Computed values

* Al₇BN₈ (Cm), Ag_Al, ordered compound, not a random alloy, Wyckoff site 4b, 4 × N at d_avg = 1.90 Å: DD-RSH-CAM distance from the Ag atom to its nearest neighbour, N (charge +3) 2.11 Å, displacement of the Ag atom from the lattice site (charge +3) 0.50 Å, distance from the Ag atom to its nearest neighbour, N (charge +2) 2.10 Å, displacement of the Ag atom from the lattice site (charge +2) 0.31 Å, distance from the Ag atom to its nearest neighbour, N (charge 0) 2.11 Å, displacement of the Ag atom from the lattice site (charge 0) 0.24 Å
* YAl₃N₄ (Cm), Ag_Al, ordered alloy, Wyckoff position 2a, coordinated by 4 N at an average distance of 1.96 Å: DD-RSH-CAM distance from the Ag atom to its nearest neighbour, N (charge -1) 2.26 Å, displacement of the Ag atom from the lattice site (charge -1) 0.15 Å, distance from the Ag atom to its nearest neighbour, N (charge -2) 2.30 Å, displacement of the Ag atom from the lattice site (charge -2) 0.12 Å